Simulation summary

Crystal & Symmetry & Case & Theory & Remark & Result \\
\hline
Lu4B3C4 & P2/m & Se substituting for C (site 2 of 2), 1 in 16 & DFT-PBEsol & - & substitutional energy 0.99 eV \\
Au5In2 & C2/c & - & DFT-PBEsol & without LO-TO splitting & highest-frequency Γ mode without LO–TO splitting 157 cm^-1 \\
Pt4Co & I4/m & - & DFT-PBEsol & - & calculated band gap 0.00 eV \\
Zn3In2Ge3N8 & Cmm2 & neutral Ge interstitial, 32-atom cell, from the pure elements & SevenNet-l3i5 (machine-learned potential) & - & formation energy E_f 2.74 eV \\